DFT results

crystal & space group & system & theory & result \\
\hline
yttrium mononitride & P6$_{3}$/mmc, No. 194 & - & r²SCAN & frequency of the strongest IR mode 433 1/cm; integrated molar absorption coefficient of the strongest IR band 1565 km/mol; ΣI_IR 2921 km/mol; highest polar LO phonon frequency 619 1/cm \\
CaHK$_{3}$O$_{8}$P$_{2}$ & C2/m, No. 12 & positive charge carriers (holes) & r2SCAN + SOC & Seebeck coefficient α for a doping density of 1e+18/cm³ at 900 K 843 μV K⁻¹; Seebeck coefficient α for a doping density of 1e+19/cm³ at 900 K 645 μV K⁻¹; Seebeck coefficient α for a doping density of 1e+20/cm³ at 900 K 447 μV K⁻¹; Seebeck coefficient α for a doping density of 1e+21/cm³ at 900 K 254 μV K⁻¹ \\